At the HSE06 level, monocalcium aluminate (P21/m, No. 11) shows a computed minimum direct band gap of 6.46 eV. At the HSEsol level, strontium metatantalate (P-31m, No. 162) shows a computed minimum direct band gap of 6.07 eV, a computed fundamental gap including spin–orbit effects of 6.03 eV, a calculated density of 7.13 g/cc and an energy relative to the most stable decomposition products of 32 meV/atom. Experiment gives SrTa2O6 (orthorhombic, Pnma) a band gap of 4.4 eV.